First-principles data

Crystal & Space group & Theory & Result \\
\hline
PuK$_{2}$RbI$_{8}$ & P$\bar{1}$ & r2SCAN+U & average volume per atom 44 Å3/atom \\
C$_{7}$H$_{12}$Cl$_{3}$NO$_{4}$S & P$\bar{1}$ & r2SCAN+rVV10 & effective electron mass at 2° to the a direction 1.5 mₑ; electron effective mass m$_{e}$* at 4° from c 5.1 mₑ \\
LuNaTe$_{2}$ & R$\bar{3}$m & r2SCAN+rVV10 & splitting of the top two valence bands 0.00 eV \\
OsSr$_{2}$H$_{6}$ & Fm$\bar{3}$m & DFT (r2SCAN) & electron effective mass m* 0.79 mₑ \\
Sc$_{2}$Ca$_{2}$Ge$_{2}$O & I4/mmm & DFT (r2SCAN) & real permittivity ε′ at 633 nm 6.2; Im(ε) at 633 nm 12 \\
UNa$_{2}$GeO$_{6}$ & P4$_{2}$/m & DFT (r2SCAN) & calculated electronic band gap 2.7 eV \\
Ba2Ag3Ga5 & P-4m2 & DFT (r2SCAN) & resistivity–mean free path product along the worst axis 43.0 ×10⁻¹⁶ Ω m² \\
Sc$_{2}$Ra$_{3}$O$_{5}$F$_{2}$ & I4/mmm & r2SCAN with spin–orbit coupling & valence-band spin splitting 0.00 meV; spin-splitting parameter α of the valence band 0.00 eV Å; spin splitting of the conduction band 0.00 meV; conduction-band spin-splitting constant α 0.00 eV Å \\
BaMg2PdAl & P4/mmm & DFT (r2SCAN) & barium 5d density of states at the Fermi energy per eV per barium atom 0.46; palladium 4d density of states at the Fermi energy per eV per palladium atom 0.12; aluminum 3p density of states at the Fermi energy per eV per aluminum atom 0.40 \\
CdRh2S4 & Fd-3m & r2SCAN shifted to the HSE06 gap & RI (long-wavelength limit) 3.12; ion-clamped dielectric constant 9.75; RI at 589 nm 3.68; direct absorption edge (α = 1 μm⁻¹) 2.29 eV; calculated blueshift of the absorption onset from the bandgap 0.35 eV; direct absorption edge (α = 10 μm⁻¹) 2.47 eV \\
CoSr$_{2}$O$_{4}$ & Cmce & r2SCAN with spin–orbit coupling & magnetocrystalline anisotropy coefficient 0.0043 MJ/m³; E$_{MCA}$ 0.0025 meV per magnetic atom; spin magnetization 0.38 T \\
Ga$_{4}$HfSc & Immm & DFT (r2SCAN) & heat of formation -0.5 eV/atom \\
Cr$_{2}$GeO$_{4}$F$_{2}$ & Pnma & r2SCAN+U & m$_{h}$* (∥ b) 12 mₑ; m$_{h}$* (∥ c) 15 mₑ \\
Mn$_{3}$SbP$_{4}$O$_{16}$ & Pm & r2SCAN+U & P–O nearest-neighbor distance 1.46 Å; Mn–O nearest-neighbor distance 1.85 Å; Sb–O nearest-neighbor distance 1.93 Å \\
Au$_{2}$NaPSe$_{4}$ & I222 & r2SCAN+rVV10 & electron effective mass m$_{e}$* along the c direction 0.60 mₑ; electron effective mass m$_{e}$* along the b direction 0.74 mₑ; conduction-band effective mass along a 2.2 mₑ \\
Hf2Ni2P3 & C2/m & DFT (r2SCAN) & interband contribution to ε$_{2}$ at 3 eV 13; interband contribution to ε$_{2}$ at 5 eV 9.8 \\